Q: What does transition-state theory on r2SCAN+rVV10 give for the reaction H2(g) + Cl* → H* + HCl(g) (exchange with a surface group; the two bonds swap partners) at a surface Si atom on Cl-covered Si(001)-(2×1) whose reaction site has one P atom directly underneath (in-plane supercell area 2.36 nm²) (remark: not checked against measurements)?
A: The log10 of the rate of crossing the barrier in s⁻¹ (from the gas at 1 Torr, per free site, 400 °C) is -10.6, the log10 of the rate of crossing the barrier in s⁻¹ (from the gas at 1 Torr, per free site, 600 °C) is -7.2, the log10 of the rate of crossing the barrier in s⁻¹ (from the gas at 1 Torr, per free site, 800 °C) is -5.0 and the log10 of the rate of crossing the barrier in s⁻¹ (from the gas at 1 Torr, per free site, 1000 °C) is -3.5.

Q: What does r2SCAN+rVV10//rev-vdW-DF2 give for the surface reaction cyclo[C(CHC)CHCHCHCH](a) → CHCHCHCHCCHC(a) on the Ni(111) facet (remark: the same calculation in rev-vdW-DF2 missed its lab check)?
A: The activation barrier from the adsorbed reactant is 0.95 eV.